{"formula": "sapphire (Al2O3)", "case": "lanthanum-gallium pair (LaAl–GaAl), lowest-energy structure taken separately for each charge", "xc": "DD-r2SCAN", "remark": "not checked against measurements", "relaxation volume (charge 0) [Å³]": 20.7, "slope of the formation energy with tensile biaxial strain in the (001) plane (charge 0) [meV/%]": -740, "slope of the formation energy with tensile strain under uniaxial stress along [100] (charge 0, minimum over orientations) [meV/%]": -265, "slope of the formation energy with tensile strain under uniaxial stress along [100] (charge 0, maximum over orientations) [meV/%]": -259}
{"formula": "m-HfO2", "case": "tin-silicon pair (SnHf–SiHf), lowest-energy structure taken separately for each charge", "xc": "r2SCAN meta-GGA", "remark": "not checked against measurements", "relaxation volume (charge -2, Fermi level at the valence band top) [Å³]": 15.3, "relaxation volume (charge -2, Fermi level at the conduction band bottom) [Å³]": 13.6, "slope of the formation energy with tensile biaxial strain in the (001) plane (charge -2, Fermi level at the valence band top) [meV/%]": -201, "slope of the formation energy with tensile strain under uniaxial stress along [100] (charge -2, Fermi level at the valence band top) [meV/%]": -227}